[CCSD(T)//PBE0-D3(BJ)] the gas-phase reaction AlEt2 → AlEt + Et (remark: not checked against measurements): BDE_298 = 159.7 kJ mol⁻¹
[PBE0-D3(BJ)] gas-phase reaction VO(NEt2)3 → VO(NEt2)2 + NEt2 (remark: not checked against measurements): BDE_298 = 270.0 kJ mol⁻¹, entropy of reaction at 298 K and 1 bar = 218 J/(mol K)
[PBE0-D3(BJ)] gas-phase reaction Pd(CO)3 → Pd(CO)2 + CO (remark: not checked against measurements): BDE_298 = 77.6 kJ mol⁻¹, entropy of reaction at 298 K and 1 bar = 142 J/(mol K)
[PBE0-D3(BJ)] gas-phase reaction Ti(NMe2)3(dmae) → Ti(NMe2)3 + dmae, dmae: 2-dimethylaminoethoxo (remark: not checked against measurements): BDE_298 = 412.9 kJ mol⁻¹, entropy of reaction at 298 K and 1 bar = 224 J/(mol K)
[CCSD(T)//PBE0-D3(BJ)] gas-phase reaction HfCl3(hmds) → HfCl3 + hmds, hmds: bis(trimethylsilyl)amido (remark: not checked against measurements): BDE_298 = 488.3 kJ mol⁻¹
[ωB97M(2)//PBE0-D3(BJ)] gas-phase reaction ZnMe(dmae) → ZnMe + dmae, dmae: 2-dimethylaminoethoxo (remark: not checked against measurements): BDE_298 = 421.9 kJ mol⁻¹
[ωB97M(2)//PBE0-D3(BJ)] gas-phase reaction Te(OSiMe3)2 → Te(OSiMe3) + OSiMe3 (remark: not checked against measurements): BDE_298 = 302.1 kJ mol⁻¹
[ωB97M-V//PBE0-D3(BJ)] gas-phase reaction Ga(NMe2)2(OiPr) → Ga(NMe2)(OiPr) + NMe2 (remark: not checked against measurements): BDE_298 = 300.5 kJ mol⁻¹, Gibbs free energy of reaction at 298 K and 1 bar = 244 kJ mol⁻¹, Gibbs free energy of reaction at 500 K and 1 bar = 205 kJ mol⁻¹, Gibbs free energy of reaction at 700 K and 1 bar = 167 kJ mol⁻¹
[CCSD(T)//PBE0-D3(BJ)] the gas-phase reaction Si(OMe)3(dmp) → Si(OMe)3 + dmp, dmp: 3-dimethylaminopropyl (remark: not checked against measurements): BDE_298 = 395.6 kJ mol⁻¹
[ωB97M(2)//PBE0-D3(BJ)] gas-phase reaction Ge(NH2)(NMe2)3 → Ge(NMe2)3 + NH2 (remark: not checked against measurements): BDE_298 = 365.9 kJ mol⁻¹
[r2SCAN-D4//PBE0-D3(BJ)] gas-phase reaction ZnCpCl → ZnCl + Cp (remark: not checked against measurements): BDE_298 = 266.8 kJ mol⁻¹
[ωB97M(2)//PBE0-D3(BJ)] gas-phase reaction SiCl3(OPh) → SiCl3 + OPh (remark: not checked against measurements): BDE_298 = 418.0 kJ mol⁻¹